DFT results

Sn segregated on the Si site at the C49-TiSi2(010)/Si(001) contact interface, areal density 1.69 × 10¹⁴ cm⁻² by r2SCAN meta-GGA (remark: the contact is strongly strained; an idealized interface; this method failed its lab check) → energy difference between X_Si in bulk C49-TiSi2 and the impurity at the main interface site (bulk minus interface) 1.55 eV
Br as an interstitial at the interface of Si0.5Ge0.5 on Si(110), 1.19×10¹⁴ per cm² by r2SCAN meta-GGA (remark: another sort of site lies lower; the alloy is an ordered stand-in) → E(Si site, bulk Si0.5Ge0.5) − E(main interface site) -0.14 eV, interstitial energy in the Si0.5Ge0.5 interior with respect to the main interface site -0.02 eV
Te incorporated on Ge or Si sites at the boundary between the Ge layer and the underlying Si(110), areal density 1.59 × 10¹⁴ cm⁻² by r2SCAN meta-GGA → energy change on moving the impurity from the main interface site to a substitutional site in the second atomic layer of Ge 0.00 eV, energy of the substitutional solute deep inside the Ge region, relative to the primary interface site -0.04 eV
(101)-oriented NiSi contact on (111)-oriented silicon, with boron substituted for silicon at the interface, areal density 1.95 × 10¹⁴ cm⁻² by r2SCAN meta-GGA (remark: an idealized interface; this method failed its lab check) → interfacial interstitial energy relative to the main interface site 0.09 eV, E(Si site, bulk NiSi) − E(main interface site) 1.05 eV
Fe substituting for Ga at the Au(001)/β-Ga2O3(100) interface, areal density 2.83 × 10¹⁴ cm⁻² by r2SCAN meta-GGA (remark: an idealized interface; this method failed its lab check on Si and Ge) → energy cost of moving the impurity from the main interface site to a substitutional Ga site in the bulk of β-Ga2O3 0.23 eV, ΔE of the dopant on an Ga site, atomic layer 6 of β-Ga2O3 (main interface site = 0) 0.22 eV, substitutional site energy on the Ga site in the fourth atomic layer of β-Ga2O3, relative to the main interface site 0.38 eV, ΔE(X_Ga, 1st atomic layer of β-Ga2O3) vs. main interface site 0.00 eV
Cl as an interstitial at the interface of NiSi(212) on Si(001), 1.69×10¹⁴ per cm² by r2SCAN meta-GGA (remark: another sort of site lies lower; the contact is strongly strained; an idealized interface; this method failed its lab check) → energy of an interstitial in bulk Si relative to the main interface site 2.16 eV, interfacial interstitial energy relative to the main interface site 0.00 eV, interfacial substitutional (Si site) energy offset from the main interface site 0.05 eV, E(Si site, bulk NiSi) − E(main interface site) 2.11 eV, interstitial energy in the NiSi interior with respect to the main interface site 4.19 eV
C_Ge or C_Si substitutional defect at the Ti5Si3(0001)/Si0.5Ge0.5(111) interface, areal density 1.88 × 10¹⁴ cm⁻² by HSE06 hybrid DFT (remark: another sort of site lies lower; the contact is strongly strained; a lone dopant may differ; an idealized interface; the same calculation in r2SCAN failed its lab check) → E(Si site, bulk Si0.5Ge0.5) − E(main interface site) 2.91 eV, energy on the Si site in the third Si0.5Ge0.5 atomic layer relative to the main interface site 2.62 eV, site energy when replacing silicon in the second atomic layer of Ti5Si3, with the main interface site taken as zero 0.00 eV, E(Si site, bulk Ti5Si3) − E(main interface site) 3.54 eV
NiSi(001)/Si(001) interface with La substituted for Ni, areal density 1.12 × 10¹⁴ cm⁻² by r2SCAN meta-GGA (remark: another sort of site lies lower; the contact is strongly strained; an idealized interface; this method failed its lab check) → E(Si site, bulk NiSi) − E(main interface site) 3.75 eV
B in place of Si at the interface of NiSi2(110) on Si(110), 1.59×10¹⁴ per cm² by HSE06 hybrid DFT (remark: a nearly equal site gives another shift; an idealized interface; the same calculation in r2SCAN failed its lab check) → energy of the substitutional solute deep inside the Si region, relative to the primary interface site 0.82 eV, solute energy relative to the main interface site (Si site, third atomic layer on the Si side) 0.25 eV, energy change on moving the impurity from the main interface site to a substitutional site in the second atomic layer of Si 0.00 eV, relative energy E_rel on a lattice site in the 1st atomic plane of Si (main interface site taken as zero) -0.01 eV, E(Si site, bulk NiSi2) − E(main interface site) 1.19 eV
substitutional In on Ge or Si sites at the Si0.5Ge0.5/Si(001) interface, areal density 1.69 × 10¹⁴ cm⁻² by r2SCAN meta-GGA (remark: the alloy is an ordered stand-in) → site energy when replacing silicon in the second atomic layer of Si0.5Ge0.5, with the main interface site taken as zero 0.00 eV, E(Ge site, bulk Si0.5Ge0.5) − E(main interface site) 0.04 eV, E(Si site, bulk Si0.5Ge0.5) − E(main interface site) -0.05 eV
interfacial Li_i in GaAs/Ge(110), areal density 1.46 × 10¹⁴ cm⁻² by r2SCAN meta-GGA → energy of an interstitial in bulk Ge relative to the main interface site 0.02 eV, interfacial interstitial energy relative to the main interface site 0.00 eV, interstitial energy in the GaAs interior with respect to the main interface site 0.08 eV
In_Ge or In_Si substitutional defect at the PtSi(110)/Si0.5Ge0.5(111) interface, areal density 1.25 × 10¹⁴ cm⁻² by r2SCAN meta-GGA (remark: an idealized interface; this method failed its lab check) → E(Ge site, bulk Si0.5Ge0.5) − E(main interface site) 1.16 eV, E(Si site, bulk Si0.5Ge0.5) − E(main interface site) 1.13 eV, substitutional impurity energy on the silicon site in the sixth atomic plane of Si0.5Ge0.5, referenced to the principal interface site 1.08 eV, energy on the Si site in the third Si0.5Ge0.5 atomic layer relative to the main interface site 0.86 eV, ΔE vs. main interface site (Si site, Si0.5Ge0.5 atomic layer 1) 0.70 eV, interfacial interstitial energy relative to the main interface site -0.03 eV
Ge/Si0.25Ge0.75(001) heterojunction with an interfacial Ge or Si atom replaced by Ga, areal density 1.59 × 10¹⁴ cm⁻² by r2SCAN meta-GGA (remark: the alloy is an ordered stand-in) → E(Ge site, bulk Si0.25Ge0.75) − E(main interface site) 0.12 eV, E(Si site, bulk Si0.25Ge0.75) − E(main interface site) 0.11 eV, substitutional impurity energy on the silicon site in the sixth atomic plane of Si0.25Ge0.75, referenced to the principal interface site 0.10 eV, energy on the Ge site in the third Si0.25Ge0.75 atomic layer relative to the main interface site 0.09 eV, site energy when replacing germanium in the second atomic layer of Si0.25Ge0.75, with the main interface site taken as zero 0.08 eV, ΔE vs. main interface site (Ge site, Si0.25Ge0.75 atomic layer 1) 0.07 eV
As in place of Si at the interface of Pt2Si(001) on Si(001), 1.69×10¹⁴ per cm² by r2SCAN meta-GGA (remark: the contact is strongly strained; an idealized interface; this method failed its lab check) → E(Pt site, bulk Pt2Si) − E(main interface site) 1.57 eV, E(Si site, bulk Pt2Si) − E(main interface site) 1.57 eV
N_Ge or N_Si substitutional defect at the NiSi0.5Ge0.5(10-1)/Si0.5Ge0.5(111) interface, areal density 1.88 × 10¹⁴ cm⁻² by r2SCAN meta-GGA (remark: another sort of site lies lower; a nearly equal site gives another shift; an idealized interface; this method failed its lab check) → interfacial interstitial energy relative to the main interface site -0.77 eV, interfacial substitutional (Si site) energy offset from the main interface site 0.07 eV, ΔE vs. main interface site (Ge site, NiSi0.5Ge0.5 atomic layer 1) 0.00 eV, E(Ni site, bulk NiSi0.5Ge0.5) − E(main interface site) 0.88 eV, E(Si site, bulk NiSi0.5Ge0.5) − E(main interface site) 2.80 eV, E(Ge site, bulk NiSi0.5Ge0.5) − E(main interface site) 2.69 eV
tungsten replacing nickel at the NiSi0.5Ge0.5(10-1)-on-Si0.5Ge0.5(111) interface, areal density 1.88 × 10¹⁴ cm⁻² by r2SCAN meta-GGA (remark: a nearly equal site gives another shift; an idealized interface; this method failed its lab check) → E(Ge site, bulk Si0.5Ge0.5) − E(main interface site) 3.10 eV, E(Si site, bulk Si0.5Ge0.5) − E(main interface site) 3.05 eV, site energy when replacing nickel in the second atomic layer of NiSi0.5Ge0.5, with the main interface site taken as zero 0.00 eV, E(Ni site, bulk NiSi0.5Ge0.5) − E(main interface site) 0.74 eV
TiC(111)/4H-SiC(0001) interface with interstitial hydrogen, areal density 3.05 × 10¹⁴ cm⁻² by r2SCAN meta-GGA (remark: a nearly equal site gives another shift; a lone dopant may differ; an idealized interface; this method failed its lab check on Si and Ge) → ΔE of the interstitial in bulk 4H-SiC, referenced to the main interface site 2.69 eV, interfacial interstitial energy relative to the main interface site 0.00 eV, interstitial energy in the TiC interior with respect to the main interface site 0.62 eV
H_i at the In0.25Ga0.75As/GaAs(001) heterointerface, areal density 1.56 × 10¹⁴ cm⁻² by HSE06 hybrid DFT → interstitial energy in the GaAs interior with respect to the main interface site 0.10 eV, interfacial interstitial energy relative to the main interface site 0.00 eV, interstitial energy in the In0.25Ga0.75As interior with respect to the main interface site -0.06 eV
zinc replacing gallium at the HfN(111)-on-GaN(0001) interface, areal density 2.85 × 10¹⁴ cm⁻² by r2SCAN meta-GGA (remark: another sort of site lies lower; a lone dopant may differ; an idealized interface; this method failed its lab check on Si and Ge) → E(Ga site, bulk GaN) − E(main interface site) 1.15 eV, impurity energy on the gallium sublattice in the fifth atomic plane of GaN, referenced to the principal interfacial site 0.84 eV, energy on the Ga site in the third GaN atomic layer relative to the main interface site 0.56 eV, ΔE vs. main interface site (Ga site, GaN atomic layer 1) 0.00 eV, site energy when replacing hafnium in the second atomic layer of HfN, with the main interface site taken as zero -0.37 eV
O substituting for N at the In0.25Ga0.75N/GaN(0001) heterointerface, areal density 2.85 × 10¹⁴ cm⁻² by r2SCAN meta-GGA → E(N site, bulk GaN) − E(main interface site) 0.49 eV, substitutional impurity energy on the nitrogen site in the sixth atomic plane of GaN, referenced to the principal interface site 0.45 eV, energy on the N site in the fourth atomic layer of GaN relative to the main interface site 0.41 eV, site energy when replacing nitrogen in the second atomic layer of GaN, with the main interface site taken as zero 0.32 eV, ΔE vs. main interface site (N site, In0.25Ga0.75N atomic layer 1) 0.00 eV, E(N site, bulk In0.25Ga0.75N) − E(main interface site) -0.01 eV
CoSi2/Si(001) contact with a half-occupied Co interface layer and N dopant atoms on interfacial Si sites, areal density 1.69 × 10¹⁴ cm⁻² by HSE06 hybrid DFT (remark: another sort of site lies lower; the contact is strongly strained; a lone dopant may differ; an idealized interface; the same calculation in r2SCAN failed its lab check) → energy of the substitutional solute deep inside the Si region, relative to the primary interface site 1.09 eV, solute energy relative to the main interface site (Si site, third atomic layer on the Si side) 0.20 eV, energy change on moving the impurity from the main interface site to a substitutional site in the second atomic layer of Si 0.00 eV, interfacial interstitial energy relative to the main interface site -1.05 eV, E(Si site, bulk CoSi2) − E(main interface site) 3.12 eV
Be incorporated on Ge or Si sites at the boundary between the Ge layer and the underlying Si(110), areal density 1.59 × 10¹⁴ cm⁻² by HSE06 hybrid DFT → energy of the substitutional solute deep inside the Si region, relative to the primary interface site 1.21 eV, energy change on moving the impurity from the main interface site to a substitutional site in the second atomic layer of Ge 0.00 eV, energy of the substitutional solute deep inside the Ge region, relative to the primary interface site -0.17 eV
(010)-oriented TiGe2 contact on (001)-oriented germanium, with carbon substituted for germanium at the interface, areal density 1.24 × 10¹⁴ cm⁻² by r2SCAN meta-GGA (remark: another sort of site lies lower; the contact is strongly strained; an idealized interface; this method failed its lab check) → E(Ge site, bulk TiGe2) − E(main interface site) 2.60 eV, interstitial energy in the TiGe2 interior with respect to the main interface site 1.53 eV
Ni in place of Ti at the interface of TiSi(101) on Si(001), 1.69×10¹⁴ per cm² by r2SCAN meta-GGA (remark: another sort of site lies lower; a lone dopant may differ; an idealized interface; this method failed its lab check) → energy of an interstitial in bulk Si relative to the main interface site 0.53 eV, interfacial interstitial energy relative to the main interface site -1.68 eV, ΔE vs. main interface site (Ti site, TiSi atomic layer 1) 0.00 eV, site energy when replacing titanium in the second atomic layer of TiSi, with the main interface site taken as zero 0.05 eV, energy on the Ti site in the third TiSi atomic layer relative to the main interface site 0.21 eV, E(Ti site, bulk TiSi) − E(main interface site) 0.22 eV
P replacing Si at the interface between Si(111) and SiO2, graded interface structure, areal density 1.95 × 10¹⁴ cm⁻² by HSE06 hybrid DFT (remark: a nearly equal site gives another shift; energies inside the oxide are probably several eV too high; an idealized interface; this method failed its lab check) → energy of the substitutional solute deep inside the Si region, relative to the primary interface site 0.09 eV, solute energy relative to the main interface site (Si site, third atomic layer on the Si side) 0.02 eV, energy change on moving the impurity from the main interface site to a substitutional site in the second atomic layer of Si 0.00 eV, E(Si site, bulk SiO2) − E(main interface site) 4.28 eV
(0001)-oriented Y3Ge5 contact on (111)-oriented germanium, with gallium substituted for germanium at the interface, areal density 1.2 × 10¹⁴ cm⁻² by HSE06 hybrid DFT (remark: an idealized interface; the same calculation in r2SCAN failed its lab check) → energy of the substitutional solute deep inside the Ge region, relative to the primary interface site 0.61 eV, solute energy relative to the main interface site (Ge site, third atomic layer on the Ge side) 0.14 eV, energy change on moving the impurity from the main interface site to a substitutional site in the second atomic layer of Ge 0.00 eV
Ge in place of Si at the interface of TiSi(010) on Si(110), 1.59×10¹⁴ per cm² by HSE06 hybrid DFT (remark: the contact is strongly strained; an idealized interface; the same calculation in r2SCAN failed its lab check) → energy of the substitutional solute deep inside the Si region, relative to the primary interface site 0.10 eV, solute energy relative to the main interface site (Si site, third atomic layer on the Si side) 0.08 eV, energy change on moving the impurity from the main interface site to a substitutional site in the second atomic layer of Si 0.08 eV, relative energy E_rel on a lattice site in the 1st atomic plane of Si (main interface site taken as zero) 0.00 eV, E(Si site, bulk TiSi) − E(main interface site) 0.51 eV
CoSi2(001)/Si(001) interface, sevenfold-coordinated structure, with Er substituted for Co, areal density 1.69 × 10¹⁴ cm⁻² by r2SCAN meta-GGA (remark: another sort of site lies lower; the contact is strongly strained; a lone dopant may differ; an idealized interface; this method failed its lab check) → energy of an interstitial in bulk Si relative to the main interface site 4.73 eV, interfacial interstitial energy relative to the main interface site -0.23 eV, interfacial substitutional (Co site) energy offset from the main interface site 0.00 eV, ΔE vs. main interface site (Co site, CoSi2 atomic layer 1) 1.69 eV, E(Co site, bulk CoSi2) − E(main interface site) 4.29 eV, E(Si site, bulk CoSi2) − E(main interface site) 3.68 eV
interstitial chlorine at an abrupt SiO2/Si(001) interface, areal density 1.69 × 10¹⁴ cm⁻² by HSE06 hybrid DFT (remark: another sort of site lies lower; a nearly equal site gives another shift; this method puts another site lower; energies inside the insulator are largely the cost of charging the slab; an idealized interface; this method failed its lab check) → energy of an interstitial in bulk Si relative to the main interface site 1.32 eV, interfacial substitutional (O site) energy offset from the main interface site -1.43 eV, interfacial interstitial energy relative to the main interface site -0.06 eV
(100)-oriented NiSi contact on (111)-oriented silicon, with nitrogen substituted for silicon at the interface, areal density 1.3 × 10¹⁴ cm⁻² by r2SCAN meta-GGA (remark: another sort of site lies lower; the contact is strongly strained; an idealized interface; this method failed its lab check) → relative energy E_rel on a lattice site in the 1st atomic plane of Si (main interface site taken as zero) 0.29 eV, E(Ni site, bulk NiSi) − E(main interface site) 1.40 eV, E(Si site, bulk NiSi) − E(main interface site) 3.33 eV
Ti(0001)/4H-SiC(0001) contact with an interfacial H interstitial, areal density 3.05 × 10¹⁴ cm⁻² by HSE06 hybrid DFT (remark: the contact is strongly strained; an idealized interface; the same calculation in r2SCAN failed its lab check on Si and Ge) → interfacial interstitial energy relative to the main interface site 0.00 eV, energy of an interstitial in bulk Ti relative to the main interface site 0.12 eV
C_Si at the 7-fold CoSi2/Si(001) interface, areal density 1.69 × 10¹⁴ cm⁻² by HSE06 hybrid DFT (remark: another sort of site lies lower; the contact is strongly strained; an idealized interface; the same calculation in r2SCAN failed its lab check) → energy of the substitutional solute deep inside the Si region, relative to the primary interface site -0.06 eV, solute energy relative to the main interface site (Si site, third atomic layer on the Si side) 0.00 eV, ΔE vs. main interface site (Co site, CoSi2 atomic layer 1) -0.43 eV, E(Si site, bulk CoSi2) − E(main interface site) 2.17 eV